Computed values

We ran GGA-PBE on a neutral Si vacancy (4-fold site) in RuPdSi4 in R-3m (24-atom cell, from the pure elements) and found that its defect formation energy is 0.97 eV.
We ran PET-MAD-S 1.6 (machine-learned potential) on a neutral missing Si atom (next to 1 Si and 3 Sn) in SnSi₂ in Cm, monoclinic (30-atom supercell, Sn-rich conditions) and found that its defect formation energy is 2.26 eV.
We ran GGA-PBEsol on a neutral missing Al atom (site 2 of 3) in In₃Al₃As₂Sb₄ in P3m1, trigonal (vs. pure elements, 48 atoms/cell) and found that its defect formation energy is 2.48 eV.
When a neutral P self-interstitial in Al₄PAs₃ in Amm2, orthorhombic (vs. pure elements, 64 atoms/cell) is calculated with GGA-PBEsol, the defect formation energy is 2.66 eV.
We ran GGA-PBEsol on a neutral Si vacancy in GeSiO4 in C2221 (24-atom cell, from the pure elements) and found that its defect formation energy is 14.63 eV.
When a neutral Hf-on-Ti antisite defect in TiHfCN in R3m, rhombohedral (vs. pure elements, 28 atoms/cell) is calculated with GGA-PBE, the defect formation energy is -0.11 eV.
When neutral N at an interstitial site in Pt₄GeSi₃ in Pmc2₁, orthorhombic (vs. pure elements, 32 atoms/cell) is calculated with GGA-PBE (remark: doubtful: it includes the strain energy of another functional's geometry), the defect formation energy is 2.28 eV.
When a neutral Hf-on-Ti antisite defect in HfTi₂Si₃C₆ in P31m, trigonal (vs. pure elements, 36 atoms/cell) is calculated with GGA-PBE, the defect formation energy is 0.36 eV.